rSCAN gives hexagonal Cd₂Cu₂PAs (space group No. 187) a formation enthalpy of 0.03 eV per atom. PBEsol gives CrFe3 (space group P-6m2) a formation enthalpy of 0.07 eV per atom.